Calculated properties

compound; system; method; remark; net Ir growth per cycle (100 °C) [atoms/nm²]; net Ir growth per cycle (200 °C) [atoms/nm²]; net Ir growth per cycle (300 °C) [atoms/nm²]; net Ir growth per cycle (400 °C) [atoms/nm²]
thermal ALD of iridium films on the Ir(211) substrate by sequential exposures to [Ir(acac)3] and O₃; doses: 10 Pa for 2 s then 100 Pa for 10 s, with 5 s purges, acac: acetylacetonate; a mean-field microkinetic model on RPBE//rev-vdW-DF2 (worse than guessing on published processes); "this model missed its lab check; every site acts as a step edge in the model; the model has no sink for the precursor's carbon, so any that stays limits growth; crowding rests on a rough rule; saturation is unsure, as dense layers rebuild the surface; etching; that may be false, as this functional puts deposition too far uphill; etching may be this functional's error"; -6.6e+06; -5.8e+06; -5.3e+06; -4.9e+06